CaFeO3 (space group P21/c), ion: H, by: interstitial, directions: 3 | HSE06 (on a learned potential's structures, which DFT didn't relax again where its forces were small, with any size correction from that potential's own relaxations, and in HSE06's lattice) | energy barrier for interstitial hydrogen migration in three dimensions with the HSE06 hybrid functional: 0.42 eV